First-principles data

According to rev-vdW-DF2, tetragonal AgLu2Pd [P4/mmm] (remark: doubtful) has a density of states within about 0.2 eV of the Fermi level of 0.580 states/eV per atom and a mean Fermi velocity of 6.470 10⁵ m/s.

At the HLE17 level, LiNbO3-type ZnTiO3 [R3c] (+1.5% biaxial strain in the (0001) plane) shows a calculated smallest direct gap of 3.114 eV. Experimentally, unstrained ZnTiO3 (R-3) has a band gap of 3.06 eV.

According to r2SCAN meta-GGA, tetragonal InMgPt2 [I4/mmm] (remark: without LO-TO splitting) has a top optical phonon of 285 cm-1.

According to DFT (PBEsol), monoclinic Ag2B2S2SeTe [C2] ((001) in-plane biaxial strain of +1.2%) has an energy relative to the unstrained cell of 1.701 meV/atom and a mean in-plane stress, positive in tension of 1.250 GPa.